We ran PET-MAD-S 1.6 (machine-learned potential) on BaGeF4 (space group Amm2, orthorhombic) and found that its formation energy is -3.17 eV/atom.
We ran PET-MAD-S 1.6 (machine-learned potential) on IrPtCu6 (space group P4/mmm, tetragonal) and found that its formation energy is -0.05 eV/atom.
When MoSSe (space group P21/m) is calculated with DFT-LDA (remark: doubtful: it includes the strain energy of another functional's geometry), the formation energy is -0.77 eV/atom.
We ran PET-MAD-S 1.6 (machine-learned potential) on V4Ga2CN (space group P-3m1, trigonal) and found that its formation energy is -0.75 eV/atom.
When Ti4CN3 (space group P2/m) is calculated with DFT-LDA (remark: doubtful: it includes the strain energy of another functional's geometry), the formation energy is -1.71 eV/atom.
When SrPtZnAl2 (space group I4mm, tetragonal) is calculated with SevenNet-l3i5 (machine-learned potential), the formation energy is -0.69 eV/atom.
When full-Heusler TiFe2Ge is calculated with MS-PBEl, the formation energy is -0.55 eV/atom.
We ran PET-OMat-S (machine-learned potential) on InAlS2 (space group I4/mcm, tetragonal) and found that its formation energy is -0.85 eV/atom.
When Sc2In2C (space group R-3m, rhombohedral) is calculated with hybrid DFT (HSE06) (remark: doubtful: it includes the strain energy of another functional's geometry), the formation energy is -0.55 eV/atom.
We ran rev-vdW-DF2 on Pb3GeSn2S2Se4 (space group Amm2, orthorhombic) and found that its formation energy is -0.51 eV/atom.
We ran DFT (PBEsol) on Mg2Zn2SSe3 (space group P3m1, trigonal) and found that its formation energy is -0.95 eV/atom.
We ran DFT (r2SCAN) on Ti2AuB2 (space group Cmmm, orthorhombic) and found that its formation energy is -0.80 eV/atom.